Simulation summary

MoCr, (110) film, around 10 angstroms thick, outermost chromium swapped out for tungsten by rVV10 → mean density of states in a window of roughly ±0.2 eV centred on E_F 0.900 states/eV per atom
PtNiCu2Al6 [Cm, no. 8], (010) surface, film thickness 6.2 Å by hybrid DFT (HSE06) → mean density of states in a window of roughly ±0.2 eV centred on E_F 0.313 states/eV per atom
Mo2Zn [P-3m1, no. 164] by DFT (r2SCAN) → mean density of states in a window of roughly ±0.2 eV centred on E_F 0.344 states/eV per atom, mean Fermi velocity ⟨v_F⟩ 5.994 10⁵ m/s
Mg2RhSi [P63/mmc, no. 194] by hybrid DFT (HSE06) → mean density of states in a window of roughly ±0.2 eV centred on E_F 0.181 states/eV per atom
Pt2Sn [I4/mmm, no. 139], (100) surface, film thickness 9.8 Å by HSEsol → mean density of states in a window of roughly ±0.2 eV centred on E_F 0.330 states/eV per atom
In5Sn6 [C2/m, no. 12], (110) surface, film thickness 16.2 Å by DFT (r2SCAN) → mean density of states in a window of roughly ±0.2 eV centred on E_F 0.412 states/eV per atom
InAuCuBi [P3m1, no. 156], (11-20) surface, film thickness 4.3 Å by DFT (LDA) (remark: doubtful) → mean density of states in a window of roughly ±0.2 eV centred on E_F 0.580 states/eV per atom
Hf3NbCN2 [Imm2, no. 44], (010) surface, film thickness 4.5 Å by hybrid DFT (HSE06) → mean density of states in a window of roughly ±0.2 eV centred on E_F 0.323 states/eV per atom
Nb8Mo, (110) film, around 14 angstroms thick, outermost niobium swapped out for tantalum by hybrid DFT (HSE06) → mean density of states in a window of roughly ±0.2 eV centred on E_F 1.056 states/eV per atom
ScPdGa [P-6m2, no. 187] by HSEsol → mean density of states in a window of roughly ±0.2 eV centred on E_F 0.424 states/eV per atom, mean Fermi velocity ⟨v_F⟩ 5.857 10⁵ m/s
Nb2Au [P4/nmm], (100) surface, 6.7 Å film by hybrid DFT (HSE06) → mean density of states in a window of roughly ±0.2 eV centred on E_F 0.672 states/eV per atom
NiAs-type IrSn [P63/mmc], (110) surface, 10.4 Å film by SOGGA → mean density of states in a window of roughly ±0.2 eV centred on E_F 0.431 states/eV per atom